Computed values

SnWSe$_{4}$ (space group P2/m), under 4 GPa pressure | vdW-DF-C09 | DOS near E$_{F}$ (about ±0.2 eV): 0.394 states/eV per atom
Nb$_{4}$As$_{2}$O (space group P$\bar{6}$m2) | MS2 | DOS near E$_{F}$ (about ±0.2 eV): 0.317 states/eV per atom